DFT results

At the HSE06+D3(BJ) level, BiAsSe$_{3}$ (No. 160) shows a m$_{e}$* of 0.21 mₑ.